First-principles data

amorphous WO3 with 4.1 OH per nm² (a model of tungsten's native oxide), carrying the product of O-H* + Ru(dmbd)(CO)3 → O-Ru(CO)3(dmbd·H)*, reaction Ru(CO)3(dmbd·H)* + H2 → RuH(CO)3(dmbd·H)* + H* (with that H on an atom that held the fragment), 1.46 nm² cell / r2SCAN+rVV10 (remark: not checked against measurements; an unconfirmed saddle; one patch of a glass that a learned potential made) / activation barrier from the adsorbed state: 1.18 eV / TS energy relative to separated reactants: 1.08 eV
a-SiO<sub>2</sub> slab with 4.1 surface OH per nm², reaction [C8H17O3P]H* + MoO2Cl2 → [C8H17O3P]MoO2Cl* + HCl at a full inhibitor layer of octylphosphonic acid (bound by OctPO3H2 + OH* → PC8H18O3* + H2O; 4.1 per nm²), 1.45 nm² surface unit cell, gas-phase pressure of 10 Pa / transition-state theory on r2SCAN+rVV10 (remark: not checked against measurements; a chelated product may be lower; one patch of a glass that a learned potential made; the separated products may be too high; the slab has a lower form; with estimated vibrations) / Arrhenius activation energy for product desorption into the gas phase at 400 °C: 0.64 eV / log10 of the frequency factor for desorption of the gaseous product in s⁻¹ at 400 °C: 15.9 / log10 k in s⁻¹ for the product desorption step at 400 °C: 11.1
bare tetragonal W2N(001), of the β-Mo2N type, reaction Ru(tmm)(CO)3 → C7H5O3Ru* + H* (by C-H scission, on the surface's metal atoms; Ru(tmm)(CO)3 = tricarbonyl(trimethylenemethane)ruthenium), 1.46 nm² cell / r2SCAN+rVV10 (remark: this method missed its lab check on barriers; the slab has a lower form) / TS energy relative to separated reactants: -4.68 eV
hydroxylated m-ZrO<sub>2</sub>(-111) surface (4.5 bridging OH/nm²), reaction O-H* + Ru(cymene)(chd) → O-Ru(cymene)(chd·H)* (Ru(cymene)(chd) = (1,3-cyclohexadiene)(p-cymene)ruthenium), surface cell area 1.33 nm² / HSE06-D3(BJ)//r2SCAN+rVV10 (remark: not checked against measurements) / ΔE<sub>r</sub> for forming the adsorbed products from the non-interacting reactants: -0.37 eV
amorphous HfO2 with 6.7 OH per nm², tetraisopropoxohafnium adsorbed on a full inhibitor layer of (dimethylamino)trimethylsilane (bound by SiMe3(NMe2) + H* → SiC3H9* + C2H7N; 2.5 per nm²), less one molecule per cell,, 1.19 nm² cell, gas at 10 Pa / transition-state theory on rev-vdW-DF2//r2SCAN+rVV10 (remark: not checked against measurements; one patch of a glass that a learned potential made; with estimated vibrations) / log10 θ<sub>mol</sub>,eq (fractional, non-reactive) at 250 °C: -6.8
clean W(110), reaction HfCl4 → HfCl3* + Cl* at a full inhibitor layer of acetone (bound by acetone → C3H5O* + ½ H2; 4.7 per nm²), surface cell area 1.48 nm² / r2SCAN+rVV10 (remark: not checked against measurements; the top may be a constrained point on the way into the layer) / TS energy relative to separated reactants: -0.24 eV / shift of the transition-state energy by the inhibitor, inhibited less uninhibited surface, each at its best site: 2.78 eV
clean (001) surface of C54-TiSi<sub>2</sub>, reaction Ru(C6H6)(chd) → Ru(C6H6)* + chd* (Ru(C6H6)(chd) = (benzene)(1,3-cyclohexadiene)ruthenium), 1.57 nm² surface unit cell, gas-phase pressure of 10 Pa / transition-state theory on optB88-vdW//r2SCAN+rVV10 (remark: r2SCAN+rVV10 missed its lab check on sticking probabilities; from a constrained structure, not a true saddle; its electronic state is in doubt; other bonds change too; the adsorbed molecule has a nearly broken bond; the slab has a lower form; with estimated vibrations) / log10 of the net rate per site in s⁻¹ at 150 °C, ignoring competing reactions: 4.2 / log10 of the net rate per site in s⁻¹ at 250 °C, ignoring competing reactions: 4.2 / log10 of the net rate per site in s⁻¹ at 350 °C, ignoring competing reactions: 4.1 / log10 of the net rate per site in s⁻¹ at 450 °C, ignoring competing reactions: 4.1
Si0.5Ge0.5(100), with OH on each dimer's Si and H on its Ge, on alternate sides of the row, reaction O-H* + MoO2Cl2 → O-MoOCl2(OH)*, 1.22 nm² cell, gas at 10 Pa / transition-state theory on r2SCAN+rVV10 (remark: this method missed its lab check on sticking probabilities; a lower, reacted state exists; one random arrangement of the alloy; with estimated vibrations) / log10 of the pre-exponential factor for the reaction from the adsorbed state in s⁻¹ at 250 °C: 12.7 / base-10 logarithm of the unimolecular rate constant from the adsorbed state in s⁻¹ at 250 °C: 4.8
amorphous MoO3 with 4.1 OH per nm² (a model of molybdenum's native oxide), reaction Mo(PhEt)2 → Mo(PhEt)* + PhEt (Mo(PhEt)2 = bis(ethylbenzene)molybdenum), 1.46 nm² cell / r2SCAN+rVV10 (remark: this method missed its lab check on barriers; a lower path may exist; from a constrained structure, not a true saddle; one patch of a glass that a learned potential made) / activation barrier from the adsorbed state: 1.05 eV / TS energy relative to separated reactants: -1.66 eV
bare Cu(111), bis(cyclopentadienyl)dimethylhafnium adsorbed on a full inhibitor layer of acetic acid (bound by AcOH → C2H3O2* + ½ H2; 6.7 per nm²), less one molecule per cell,, 1.48 nm² cell / r2SCAN+rVV10 / minimum molecule–inhibitor H–H distance: 2.07 Å / height of the precursor's Hf relative to the undisturbed layer's topmost non-H atom: 3.2 Å / Bader net charge of the adsorbate: 0.01 e
TiN(100) (clean surface), reaction NiCp2 → C10H9Ni* + H* (by C-H scission, with the H going to the surface's N; NiCp2 = bis(cyclopentadienyl)nickel), 1.16 nm² surface unit cell, gas-phase pressure of 10 Pa / transition-state theory on rev-vdW-DF2//r2SCAN+rVV10 (remark: this method missed its lab check on sticking probabilities; a higher saddle may lie on the way; a lower path may exist; the adsorbed molecule has a nearly broken bond; the product can fall back, so it assumes a further step that takes 1 s; with estimated vibrations) / log10 of the net rate per site in s⁻¹ at 150 °C, ignoring competing reactions: -10.4 / log10 of the net rate per site in s⁻¹ at 250 °C, ignoring competing reactions: -8.4 / log10 of the net rate per site in s⁻¹ at 350 °C, ignoring competing reactions: -7.1 / log10 of the net rate per site in s⁻¹ at 450 °C, ignoring competing reactions: -6.2
clean Ru(0001), bis(cyclopentadienyl)dimethylhafnium adsorbed on a full inhibitor layer of acetylacetone (enol) (bound by Hacac → C5H7O2* + ½ H2; 2.5 per nm²), surface cell area 1.57 nm² / transition-state theory on r2SCAN+rVV10 (remark: not checked against measurements; with estimated vibrations) / k<sub>B</sub> T² d ln k<sub>des</sub>/dT for molecular desorption at 250 °C: 0.83 eV / log10 of the pre-exponential for desorption of the adsorbed molecule without reaction, in s⁻¹, at 250 °C: 17.8 / log10 of the rate constant for non-dissociative desorption in s⁻¹ at 150 °C: 7.9 / log10 of the rate constant for non-dissociative desorption in s⁻¹ at 250 °C: 9.8 / log10 of the rate constant for non-dissociative desorption in s⁻¹ at 350 °C: 11.1
amorphous Si<sub>3</sub>N<sub>4</sub> with surface densities of 4.3 NH<sub>2</sub> and 4.3 NH per nm², reaction N-H* + Hf(NMe2)4 → N-Hf(NMe2)3* + HNMe2 (Hf(NMe2)4 = tetrakis(dimethylamido)hafnium) at a full inhibitor layer of octylphosphonic acid (bound by OctPO3H2 + NH2* → PC8H18O3* + NH3; 4.3 per nm²), less one molecule per cell,, 1.16 nm² surface unit cell, gas-phase pressure of 10 Pa / transition-state theory on r2SCAN+rVV10 (remark: not checked against measurements; from a constrained structure, not a true saddle; its edge-sharing tetrahedra may be unusually reactive; one patch of a glass that a learned potential made; the final products' energy is unknown; the reference layer relaxed to a lower form; the slab has a lower form; with estimated vibrations) / log10 of the net rate per site in s⁻¹ at 150 °C, ignoring competing reactions: -59.6 / log10 of the net rate per site in s⁻¹ at 250 °C, ignoring competing reactions: -49.5 / log10 of the net rate per site in s⁻¹ at 350 °C, ignoring competing reactions: -42.6
bare amorphous Al<sub>2</sub>O<sub>3</sub> substrate, reaction Ru(tmm)(CO)3 → Ru(tmm)(CO)2* + CO (Ru(tmm)(CO)3 = tricarbonyl(trimethylenemethane)ruthenium), 1.11 nm² surface unit cell, gas-phase pressure of 10 Pa / transition-state theory on rev-vdW-DF2//r2SCAN+rVV10 (remark: this method missed its lab check on sticking probabilities; one patch of a glass that a learned potential made) / log10 of the backward rate constant (s⁻¹) at 250 °C: 12.8 / log10 of the reaction probability per impingement at T = 250 °C: -6.1
clean Mo(110), reaction MoO2Cl2 → MoO2Cl* + Cl* at a full inhibitor layer of phenylphosphonic acid (bound by PhPO3H2 → PC6H6O3* + ½ H2; 2.0 per nm²), surface cell area 1.54 nm² / rev-vdW-DF2//r2SCAN+rVV10 (remark: not checked against measurements; other bonds change too) / ΔE<sub>r</sub> for forming the adsorbed products from the non-interacting reactants: -1.59 eV
hydroxylated rutile SnO<sub>2</sub>(110) carrying 4.7 terminal OH per nm² and 4.7 bridging OH per nm², reaction O-H* + MoO2Cl2 → O-MoO2Cl* + HCl at a full inhibitor layer of (dimethylamino)trimethylsilane (bound by SiMe3(NMe2) + H* → SiC3H9* + C2H7N; 2.3 per nm²), 1.29 nm² surface unit cell, gas-phase pressure of 10 Pa / transition-state theory on HSE06-D3(BJ)//r2SCAN+rVV10 (remark: not checked against measurements; from a constrained structure, not a true saddle; sensitive to the slab's thickness; the products lie above the transition state; with estimated vibrations) / Arrhenius activation energy at 400 °C, relative to the adsorbed state: 0.58 eV / base-10 logarithm of the unimolecular rate constant from the adsorbed state in s⁻¹ at 400 °C: 8.2 / log10 of the reaction probability per impingement at T = 400 °C: -7.3
TiC(100) (clean surface), bis(ethylcyclopentadienyl)ruthenium adsorbed, surface cell area 1.21 nm² / r2SCAN+rVV10 / closest C···Ti contact, C of the molecule to Ti of the surface: 2.84 Å / Bader net charge of the adsorbate: -0.07 e
OH-terminated wz-CoO(0001), 5.7 bridge-bonded OH per nm², a model for cobalt's native oxide, reaction C3H9OSi* + H* → C3H10OSi at a full inhibitor layer of (dimethylamino)trimethylsilane (bound by SiMe3(NMe2) + H* → SiC3H9* + C2H7N; 2.8 per nm²), surface cell area 1.40 nm² / transition-state theory on HSE06-D3(BJ)//r2SCAN+rVV10 (remark: r2SCAN+rVV10 missed its lab check on layers' densities and losses; the saddle may be that of another motion) / log10 of the net rate per site in s⁻¹ at 150 °C, ignoring competing reactions: -15.0 / log10 of the net rate per site in s⁻¹ at 250 °C, ignoring competing reactions: -8.6 / log10 of the net rate per site in s⁻¹ at 350 °C, ignoring competing reactions: -4.3 / log10 of the net rate per site in s⁻¹ at 450 °C, ignoring competing reactions: -1.2
clean Rh(111), reaction Ru(EtCp)2 → Ru(EtCp)* + EtCp* (Ru(EtCp)2 = bis(ethylcyclopentadienyl)ruthenium) at a full inhibitor layer of aniline (bound by aniline → C6H6N* + ½ H2; 3.0 per nm²), surface cell area 0.99 nm² / rev-vdW-DF2//r2SCAN+rVV10 (remark: not checked against measurements; an unconfirmed saddle; its electronic state is in doubt; r2SCAN+rVV10's magnetism here may be an artefact; the inhibitors move aside, over an unknown barrier) / TS energy relative to separated reactants: 3.04 eV / shift of the transition-state energy by the inhibitor, inhibited less uninhibited surface, each at its best site: 5.13 eV
bare Cu(111) surface versus the bare amorphous HfO<sub>2</sub> surface, initial uptake of tetrakis(tert-butoxo)hafnium with no inhibitor, precursor pressure of 10 Pa / transition-state theory on rev-vdW-DF2//r2SCAN+rVV10 (no better than guessing on published processes) (remark: this method missed its lab check on sticking probabilities; first steps on ideal surfaces, not a film's selectivity; one patch of a glass that a learned potential made; this approach missed its lab check on selectivity; uptake on bare HfO2 may be too high) / log10 of the uptake rate on Cu(111) over that on bare HfO<sub>2</sub> at 150 °C: -5.1
bare NiAl(110), reaction Hf(NMe2)4 → C8H23HfN4* + H* (by C-H scission; Hf(NMe2)4 = tetrakis(dimethylamido)hafnium) at a full inhibitor layer of butanethiol (bound by BuSH → C4H9S* + ½ H2; 6.5 per nm²), less one molecule per cell,, 0.92 nm² cell, gas at 10 Pa / transition-state theory on rev-vdW-DF2//r2SCAN+rVV10 (remark: not checked against measurements; a lower path may exist; a surface atom is drawn up, over an unknown barrier; from a constrained structure, not a true saddle; the reference layer relaxed to a lower form; with estimated vibrations) / base-10 logarithm of the unimolecular rate constant from the adsorbed state in s⁻¹ at 250 °C: -35.2
Si(100)-(2×1), with one H on each dimer atom, carrying the product of RuO4 → RuO3* + O* (with further changes of bonds, opening one of the surface's Si-Si bonds, with one of its O inserted into a bond of the surface), H2 adsorbed, 1.18 nm² surface unit cell, gas-phase pressure of 10 Pa / transition-state theory on r2SCAN+rVV10 (remark: not checked against measurements; the precursor's own reaction is doubtful; the reference surface relaxed to a lower form) / log10 θ<sub>mol</sub>,eq (fractional, non-reactive) at 250 °C: -7.5
hydroxylated hexagonal La2O3(0001), with 10.0 OH per nm², reaction Ru(dmbd)(CO)3 → Ru(dmbd)(CO)2* + CO (Ru(dmbd)(CO)3 = tricarbonyl(2,3-dimethylbutadiene)ruthenium), 1.20 nm² cell, gas at 10 Pa / transition-state theory on HSE06-D3(BJ)//r2SCAN+rVV10 (remark: not checked against measurements; the slab has a lower form; the surface has many forms, and lower ones may exist) / Arrhenius activation energy for product desorption into the gas phase at 250 °C: 0.21 eV / log10 k in s⁻¹ for the product desorption step at 250 °C: 11.9